Simulation summary

Hf5Ga2C3 in R-3m, +0.8% biaxial strain in the (10-10) plane by r²SCAN → strain normal to the (10-10) plane -0.363 %